DFT results

Formula	Symmetry	Theory	Remark	Directionally averaged hole effective mass (harmonic mean) [m_0]
Pb3CdSe4	I4/mmm	DFT-r2SCAN	doubtful: the gap is so narrow that the bands may be inverted	0.118
ordered Ba0.25Sr0.25Ca0.5S2	P422, tetragonal	HLE17	-	0.618